- Sr2RhF7 (space group P21/c): r2SCAN shifted to the HSE06 gap zero-frequency electronic refractive index 1.59, electronic contribution to the dielectric constant 2.51, optical constant n at 589 nm 1.60, long-wavelength birefringence 0.024, birefringence (λ = 589 nm) 0.026, Abbe no. 62
- rhombohedral BaCe₃K₂O₈ (space group R3m): r2SCAN shifted to the HSE06 gap zero-frequency electronic refractive index 1.89, electronic contribution to the dielectric constant 3.55, optical constant n at 589 nm 1.94, long-wavelength birefringence 0.167, birefringence (λ = 589 nm) 0.190, Abbe no. 24
- monoclinic C₁₆H₁₄CaN₂O₄ (space group C2/c): r2SCAN+rVV10 shifted to the HSE06 gap zero-frequency electronic refractive index 1.82, electronic contribution to the dielectric constant 3.31, optical constant n at 589 nm 1.89, long-wavelength birefringence 0.459, birefringence (λ = 589 nm) 0.564, Abbe no. 14
- Na3Bi2UTe6 (space group C2/m): r2SCAN+rVV10 shifted to the HSE06 gap zero-frequency electronic refractive index 3.04, electronic contribution to the dielectric constant 9.25, optical constant n at 589 nm 3.36, long-wavelength birefringence 0.295, birefringence (λ = 589 nm) 0.352, direct absorption onset at α = 1 μm⁻¹ 1.74 eV
- monoclinic B₂F₈Ni (space group C2/c): r2SCAN+U+rVV10 shifted to the HSE06 gap zero-frequency electronic refractive index 1.39, electronic contribution to the dielectric constant 1.93, optical constant n at 589 nm 1.39, long-wavelength birefringence 0.027, birefringence (λ = 589 nm) 0.029, Abbe no. 110
- SrCa2Ti2O7 (space group P42/mnm): r2SCAN shifted to the HSE06 gap zero-frequency electronic refractive index 2.12, electronic contribution to the dielectric constant 4.49, optical constant n at 589 nm 2.19, long-wavelength birefringence 0.030, birefringence (λ = 589 nm) 0.033, Abbe no. 22
- CuCrF6 (space group R-3): r2SCAN+U shifted to the HSE06 gap zero-frequency electronic refractive index 2.44, electronic contribution to the dielectric constant 5.94, optical constant n at 589 nm 2.37, long-wavelength birefringence 0.173, birefringence (λ = 589 nm) 0.208, direct absorption onset at α = 1 μm⁻¹ 1.75 eV
- cubic Cl₆Fr₂Np (space group Fm-3m): r2SCAN+rVV10 shifted to the HSE06 gap zero-frequency electronic refractive index 1.73, electronic contribution to the dielectric constant 2.99, optical constant n at 589 nm 1.75, Abbe no. 41, direct absorption onset at α = 1 μm⁻¹ 3.83 eV, computed absorption onset relative to the band gap 0.16 eV